Calculations on thermal ALD of W on W(110) from W(C6H6)2, then CH3CH(CH3)OH (doses: 10 Pa for 2 s then 100 Pa for 10 s, with 5 s purges) with a mean-field microkinetic model on r2SCAN+rVV10//rev-vdW-DF2 (worse than guessing on published processes) (remark: this model missed its lab check; the model has no sink for the precursor's carbon, so any that stays limits growth; no growth of W, with solid C favoured; that may be false, as this functional puts deposition too far uphill) yield a net growth per cycle of tungsten at a deposition temperature of 200 °C of 0.00 atoms/nm².